monoclinic Ni8GaB2 [C2/m, monoclinic]; r²SCAN; E_form -0.21 eV per atom
NbPtTe5 [Cmcm]; r2SCAN+rVV10; dip position in the reflection spectrum 460 nm; reflectance at the dip 42 %
quaternary Heusler TaFeCoAl; r²SCAN; bulk modulus 195 GPa
trigonal Ba2OClF [P3m1, trigonal]; r2SCAN+rVV10; per-atom electron population of the occupied F(2p) states 5.8; occupied F 2p band centre relative to the VBM -4.38 eV
triclinic C18H12N2O2 [P-1, triclinic]; r2SCAN+rVV10; nearest-neighbour C–H distance 1.08 Å; nearest-neighbour C–N distance 1.32 Å; nearest-neighbour C–C distance 1.36 Å; nearest-neighbour C–O distance 1.36 Å
rhombohedral GdCl2 [R3m, rhombohedral]; r2SCAN+rVV10; hole effective density of states (Nv) at 300 K 6.3e+18 per cm³
cubic VCoRuSn [F-43m, cubic]; HSE06; calculated smallest direct gap 0.70 eV
monoclinic Sc4SnAsTe2 [P2/m, monoclinic]; r²SCAN; mean Sc Bader volume 12.2 Å3; mean Sn Bader volume 37.0 Å3; mean As Bader volume 32.7 Å3; mean Te Bader volume 38.1 Å3
rhombohedral La4MgZn2Al [R-3m, rhombohedral]; r²SCAN; mean La Bader volume 27.4 Å3; mean Mg Bader volume 23.6 Å3; mean Zn Bader volume 29.4 Å3; mean Al Bader volume 32.4 Å3
CuMn3Fe8O16 [R3m]; r2SCAN+U; E_form -1.70 eV per atom
monoclinic MnTiSe3 [C2/m, monoclinic]; r²SCAN; average Mn Bader charge 1.20 e; average Ti Bader charge 1.74 e; average Se Bader charge -0.98 e
orthorhombic Cs3Rb4Au5O2 [Immm, orthorhombic]; r²SCAN; energy above the convex hull 22 meV/atom; atomisation energy per atom 2.65 eV per atom; volumetric mass density 6.21 g/cm3; DFT+SOC formation energy -0.632 eV per atom